Computed values

gaseous GeHMe2Cl⁺, doublet, cation of: chlorodimethylgermane by ωB97X-D3(BJ) -> Hirshfeld charge on the Ge atom 0.55 e, Hirshfeld charge on the lone H on the central Ge 0.02 e, least positive Hirshfeld charge on one methyl ligand 0.11 e, most positive Hirshfeld charge on one methyl ligand 0.32 e, Hirshfeld charge on the Cl atom 0.00 e, Hirshfeld spin population on the Ge atom 0.18